First-principles data

According to r2SCAN molecular dynamics, the recoil ejection of H from the surface of Ge(100)-(2×1), with one H on each dimer atom (kick 25° from the outward normal at a random open azimuth to the H atom, which has 1 H-Ge bond to the surface and is outermost, 1.28 nm² cell at 0 K) (remark: this method missed its lab check on differences between elements' cohesive energies) has a critical recoil energy of 3.23 eV and a threshold recoil energy divided by the unrelaxed removal energy of 1.02.
According to r2SCAN with semicore states, a Ga atom (bonded to 4 O at 1.83 to 1.89 Å) in amorphous In-Ga oxide (In:Ga = 1:5) (defect-free, quenched sample 6) (remark: such values missed their lab check; a learned potential made the glass) has a ⁷¹Ga quadrupolar coupling constant C_Q of -17.6 MHz.